According to HSE06, an O vacancy near the amorphous SiO2/β-Ga2O3(010) interface (3.1 Å into the amorphous SiO2 from interface 1, at a site bonded to 2 Si, Fermi level at the VBM of β-Ga2O3, against O2 molecules) (remark: one site in one model; a nearby site is lower; a lower state of another sort isn't counted; not checked against measurements) has an E_f (q = +2) of 0.82 eV and an E_f (q = +1) of 3.92 eV. According to LDA, layered hexagonal Al0.75Sc0.25N co-doped with 2.08 cat% Mg and 2.08 cat% Hf, held flat (zero pressure, one Al34Sc12HfMgN48 SQS) (remark: not checked against measurements) has an energy difference from the wurtzite phase, E − E_wurtzite of 57.0 meV per formula unit. At the B2GP-PLYP-D3(BJ)//ωB97X-D3(BJ) level, the gas-phase dissociative ionization e⁻ + NbCl5(NCMe) → NbCl4(NCMe) + Cl⁺ + 2 e⁻ (NCMe: acetonitrile) (remark: not checked against measurements) shows a thermodynamic threshold energy at 0 K of 15.87 eV. At the HSE06 on r2SCAN geometries level, an O atom (bonded to 3 In; 2.90 Å from the defect) at an O vacancy holding one H (charge -1; as H on metal; the missing O was bonded to 4 In; nearest metals In at 2.0 Å, In at 2.4 Å, Zn at 2.6 Å, In at 2.8 Å and In at 2.8 Å) in amorphous In-Ga-Zn oxide (In:Ga:Zn = 10:1:1) (remark: such values missed their lab check; a learned potential made the glass; it may ionize in a larger cell; metals trap two of the electrons, and in HSE06 such forms are almost never as stable as charge +1; includes a lasting rearrangement of the glass) shows an electric quadrupole coupling constant C_Q of the O-17 nucleus of 5.13 MHz. At the r2SCAN+rVV10 on rev-vdW-DF2 geometries level, an ordered monolayer of the thiol C8H18S (R-SH → RS* + ½ H2, R = octyl) on bare θ-TaN(0001), ending in Ta (5.38 molecules per nm², 2 per cell) (remark: not checked against measurements; the uncoated surface has a lower, rebuilt form) shows a ΔE_rxn per molecule (vs uncoated surface + gas, negative if favourable) of -3.46 eV. According to r2SCAN+rVV10, an N atom (bonded to 2 C and Si) of intact adsorbed SiH(NMe2)3 on Ge(100)-p(2×2) (clean, buckled dimers) (θ = 0.78 nm⁻²) has a N-C bond distance of 1.45 angstrom, a N-Si bond distance of 1.70 angstrom and a vertical offset Δz from the highest non-H atom of the pre-adsorption surface of 3.7 angstrom. At the PBEsol on r2SCAN geometries level, Pt migration by the vacancy mechanism in ZrSi2 (space group Cmcm) (on Si's site, paired with a vacancy of Si, axes c < a < b) (remark: not checked against measurements) shows a solute–vacancy binding energy (positive = attractive) of -0.25 eV. At the RPBE level, the ruthenium oxide RuO2 (space group P42/mnm) (rutile-type, [001] shear of (010) planes, otherwise stress-free) shows a τ_true(γ = 21%) of 21.1 GPa and a τ_true(γ = 24.5%) of 23.3 GPa. According to r2SCAN on HSE06 geometries, Cu on Ge's site in rutile GeO2 (space group P42/mnm) (charge 0, spin 3/2, about Cs symmetry, nucleus: Cu with 6 O at 1.90 to 1.98 Å, part of the defect and with the most spin) (remark: transition-metal guests' couplings missed their lab check; much of the isotropic part may be the PAW potential's error; the orbital term is left out, and may be large) has a Fermi contact contribution to the ⁶³Cu hyperfine coupling of -167 MHz. At the r2SCAN level, a substitutional C impurity at the Si site in titanium silicide TiSi2 (space group Fddd) (a < b < c axis setting) (remark: not checked against measurements; only metastable, as the same atoms are lower as a pair) shows a relative formation energy of C (most stable site = 0) under extreme Si-rich conditions, at which a native defect forms at no energy cost of 2.36 eV. According to r2SCAN, vacancy-mediated migration of Rh in titanium nitride Ti2N (space group P42/mnm) (at a Ti lattice site with a paired Ti vacancy, rich limits bounded by the pure elements or by spontaneously forming vacancies, no competing compounds included) (remark: this method missed its lab check; diffusion in real samples may be far faster) has an activation energy for diffusion including vacancy formation in the titanium-rich limit of 5.62 eV and an activation energy for diffusion including vacancy formation in the nitrogen-rich limit of 3.42 eV. According to LAK on r2SCAN geometries, an O atom (neighbours Ga at 1.80 Å (which has 4 O), Ga at 1.92 Å (5 O), In at 2.10 Å (5 O); 2.4 Å from the defect) at an O vacancy holding one H (charge -1; as H on metal; the missing O was bonded to 1 In and 2 Ga; nearest metals Ga at 1.6 Å, In at 1.7 Å, Ga at 2.2 Å, Ga at 3.3 Å and In at 3.4 Å) in amorphous In-Ga-O with In:Ga = 1:5 (remark: such values missed their lab check; a learned potential made the glass; metals trap two of the electrons, and in HSE06 such forms are almost never as stable as charge +1; includes a lasting rearrangement of the glass) has an electric quadrupole coupling constant C_Q of the O-17 nucleus of 4.88 MHz and an EFG tensor asymmetry of 0.85. According to ωB97M-V/C-PCM//B3LYP-D4 with no outer waters and a literature proton hydration energy, the aqueous equilibrium [Fe(C6H5O7)(H2O)3]⁻ ⇌ [Fe(C6H5O7)(OH)(H2O)2]²⁻ + H⁺ (ligand, in any protonation state: citrate) (remark: the same calculation in ωB97M-V/SMD missed its lab check) has a dissociation constant (pKa, 25 °C) of 11.2. According to optB86b-vdW on r2SCAN geometries, Ag migration by the vacancy mechanism in MoP (space group P-6m2) (on P's site, paired with a vacancy of P) (remark: not checked against measurements; activation energies built on it missed their lab check) has a migration energy in the (001) plane of 1.78 eV, an upper bound on the 3D migration barrier of 4.28 eV and an E_saddle,max (solute hops) − E_min (solute–vacancy pair) of 1.53 eV. According to r2SCAN-D4//ωB97X-D3(BJ), the gas-phase oxidative addition TaHCp2 + CH4 → TaH2(CH3)Cp2 (remark: the same calculation in ωB97M-V missed its lab check on transition metals' reaction enthalpies; strong spin-orbit coupling is left out) has a 298 K reaction enthalpy of -33.6 kJ/mol. At the r2SCAN on r2SCAN+rVV10 geometries level, the reaction Si-O + CH3OH → Si-OCH3 + H-O of one molecule with one Si-O bond in porous organosilica glass (SiCOH) with Me/Si = 2/3 (simulation cell: Si27C18O45H54) (site selected as typical, Si–O distance 1.62 Å, first shell of 3 O and 1 C for the attacked Si and 2 Si for the leaving O, Si–O–Si = 139°) (remark: not checked against measurements; the glass is a bond-switching model) shows an initial-state energy (molecule next to the bond) referenced to the free gas and the bare glass of -0.20 eV. At the HSE06 level, Be on Ga's site next to Zr on Ga's site in beta-Ga2O3 (space group C2/m) (charge +1, spin 1/2, on the Ga site with 4 O at a mean 1.84 Å and the Ga site with 6 O at a mean 2.00 Å, about C1 symmetry, nucleus: O with 1 Be at 1.60 Å and 2 Ga at 1.83 to 1.94 Å, 2.66 Å from the atom with the most spin) shows a p-orbital spin population in the atom's PAW sphere of 0.021 electrons. According to optB88-vdW//rev-vdW-DF2, the reaction SiHI2* → SiI2* + H* on Si-terminated Mo3Si(110) precovered with 4.4 Cl per nm² (1.35 nm² cell) (remark: not checked against measurements; the layer rearranges into a higher form than its reference, and a lower one may exist) has a Δ_rE for separately adsorbed species of 0.27 eV. According to ωB97M-V//r2SCAN+rVV10, the reaction O-H* + AlMe3 → O-AlMe2* + CH4 (first ligand exchange) on OH-covered a-Al2O3 with 7.2 OH nm⁻² (surface supercell of 1.11 nm²) (remark: r2SCAN+rVV10 missed its lab check on barriers; one patch of a glass that a learned potential made) has a ΔE‡ (from the adsorbed state) of 0.49 eV, an E_TS relative to separated reactants of -1.33 eV and a barrier for the back reaction of the adsorbed products of 2.24 eV. At the PBEsol ΔSCF on r2SCAN+rVV10 geometries level, a C atom (in C2H6Al; bonded to 3 H and Al; one of 2 alike) of the adsorbed product of the step AlMe3 → AlMe2* + Me* on bare MgO(100) (coverage 0.71 per nm²) (remark: its lab check passed, but had no case like this; the product may have lower forms) shows a C 1s core-level binding energy (CLBE, from the surface's pre-adsorption vacuum level, aligned to one measured peak) of 287.72 eV. At the HSE06 ΔSCF on r2SCAN+rVV10 geometries level, a C atom (bonded to 3 H and C) of intact adsorbed butanal on amorphous Si2N2O (NH2: 1.7 nm⁻², OH: 3.4 nm⁻², NH: 3.4 nm⁻²) (θ = 0.85 nm⁻²) (remark: its lab check passed, but had no case like this; one small patch, and a learned potential made the glass; the surface is metastable, as it has a lower form) shows a C 1s core-level binding energy (CLBE, from the surface's pre-adsorption vacuum level, aligned to one measured peak) of 289.95 eV. At the PBEsol ΔSCF on r2SCAN+rVV10 geometries level, a Cl atom (in Cl4Nb; bonded to Nb, and to Ir of the surface; Cl-Nb 2.82 Å, Cl-surface Ir 2.41 Å) of reacted NbCl5 (split into Cl4Nb (on Ir and O) and Cl (on Ir)) on 0.25 ML O(fcc)/Ir(111)-(2×2) (θ = 0.98 nm⁻²) (remark: its lab check passed, but had no case like this; other products may be lower) shows an E_B(Cl 2p3/2) (E_F = 0, calibrated to one experimental line) of 197.61 eV. At the G0W0@ωB97X-D3(BJ)//ωB97X-D3(BJ) level, gaseous RuCpH(CO)2 (name: dicarbonyl(cyclopentadienyl)hydridoruthenium) (remark: not checked against measurements) shows a vertical ionization energy from occupied level 1 (counted from the HOMO, degenerate levels as one) of 8.4 eV, a vertical ionization energy from occupied level 2 (counted from the HOMO, degenerate levels as one) of 8.8 eV, a vertical ionization energy from occupied level 3 (counted from the HOMO, degenerate levels as one) of 9.4 eV, a vertical ionization energy from occupied level 4 (counted from the HOMO, degenerate levels as one) of 10.1 eV, a vertical ionization energy from occupied level 5 (counted from the HOMO, degenerate levels as one) of 10.2 eV and a vertical ionization energy from occupied level 6 (counted from the HOMO, degenerate levels as one) of 11.4 eV. At the PBEsol + harmonic transition-state theory on rescaled r2SCAN geometries and vibrations level, migration of the He interstitial in Ta (space group Im-3m) (remark: not checked against measurements; rough, as the barrier is comparable to kT) shows a log₁₀ D (D in m²/s) at 100 °C of -8.5, a log₁₀ D (D in m²/s) at 400 °C of -7.9, a log₁₀ D (D in m²/s) at 800 °C of -7.6, an Arrhenius activation energy E_a of diffusion at 400 °C of 0.10 eV and a common logarithm of the diffusion frequency factor D₀ in m²/s at 400 °C of -7.1. At the RPBE//rev-vdW-DF2 level, the surface reaction NiCl2(ads) + BH2(ads) → NiCl(ads) + BH2Cl(ads) on Ni(111) (remark: only an estimate, as no saddle converged) shows an activation barrier from reactants adsorbed at infinite separation of 0.44 eV. According to rev-vdW-DF2//r2SCAN+rVV10, a neutral Pb atom on Si's site in clean Si(001)-(2×1) with its surface layer replaced by As (surface supercell of 2.36 nm²) (remark: r2SCAN+rVV10 missed its lab check; includes a rearrangement of the surface) has a ΔE(9→3) under a dimer row, negative when favorable of 0.28 eV. According to RPBE//rev-vdW-DF2, the decomposition of adsorbed C2H5 to adsorbed CH3CH and adsorbed H on silicon-terminated HfSi(210) (indexed with b < c < a) (remark: not checked against measurements) has a Δ_rE for separately adsorbed species of -0.05 eV. According to PBEsol ΔSCF on r2SCAN+rVV10 geometries, a surface O atom (bonded to 3 Mo, and to Hf of the adsorbate; 0.2 Å above the adsorbate-free surface's top heavy atom) beside intact adsorbed HfCp2Cl2 on (110) surface of molybdenum with a 2×1 superstructure of oxygen in threefold hollows at half-monolayer coverage (θ = 0.89 nm⁻²) (remark: its lab check passed, but had no case like this) has an E_B(O 1s) (E_F = 0, calibrated to one experimental line) of 530.98 eV. At the r2SCAN level, a complex of the H interstitial and a substitutional B impurity at the C site in 4H-SiC (at the k site of C, total magnetic moment 1 μ_B for q = -1 and 0 μ_B for q = -2) (remark: one charge is never the lowest (negative U); the pair isn't bound at some charges; such energies were too low in their lab check) shows a vertical excitation energy from the defect level to the CBM, initial charge state -2 of 1.58 eV and a vertical emission energy for recombination of a valence band hole with the defect in charge state -2 of 1.03 eV. At the PBE0-D3(BJ)/SMD//B3LYP-D4 level, B-O bond breaking by aqueous H3PO4 etchant in a B(OH)2-OSi(OH)3 cluster model of BSG (borosilicate glass) (1 M etchant, 6 more waters treated explicitly, associative channel) (remark: this method missed its lab check) shows a free energy of the pre-reaction complex with respect to the isolated reactants at 25 °C of 0.4 kJ/mol, a ΔG‡(TS1) vs. separated reactants (B–O formation + H transfer, 25 °C) of 40.8 kJ/mol, a ΔG_IM relative to the sum of the isolated reactants (adduct intermediate, T = 25 °C) of 26.7 kJ/mol, a Gibbs energy of the B–O cleavage/H-transfer transition state TS2 at 25 °C relative to the reactants at infinite separation of 55.8 kJ/mol and a Gibbs free energy of the product complex relative to the separated reactants at 25 °C of 34.2 kJ/mol. At the LC-ωPBE-D3(BJ)/SMD//B3LYP-D4 level, the aqueous-phase reaction of Si(OH)2(OSiH3)(CH2NH2) with H3PO4 to form Si(OH)2(CH2NH2)(OP(O)(OH)2) and SiH3(OH) (undissociated species, c = 1 mol/L, pure H2O as implicit solvent only) (remark: checked against only a few measurements) shows a ΔG_rxn at 25 °C of -58.4 kJ/mol. At the r2SCAN level, Pca2₁ Hf0.5Zr0.5O2 with Ge on 3.12% and Ti on 3.12% of the cation sites (fully relaxed, one Hf15Zr15GeTiO64 SQS, uniform shift-across (SA) switching path through Pbcm, O passing through the cation planes) (remark: the same calculation in r2SCAN+rVV10 missed its lab check; real films switch at far lower fields) shows an ideal coercive field from the steepest point of the switching energy profile, forward of 16.9 MV/cm and an intrinsic coercive field for backward switching, from the steepest slope of the energy path of 16.7 MV/cm.